Crystal & Case & Theory & Remark & Result \\
\hline
reaction AlH(acac)* → Al(acac)* + H* on Al-terminated Ni2Al3(10-11) & acac: acetylacetonate & optB88-vdW//rev-vdW-DF2 & the same calculation in rev-vdW-DF2 missed its lab check; an earlier saddle may be higher & activation barrier from the adsorbed reactant 0.60 eV \\
H transfer from adsorbed NH3 to the surface, leaving adsorbed NH2, on Ru(0001) already bearing 1.9 MeCp ligands per square nanometer & 1.59 nm² cell & rev-vdW-DF2 & not checked against measurements & reaction energy (each species adsorbed separately) -0.39 eV \\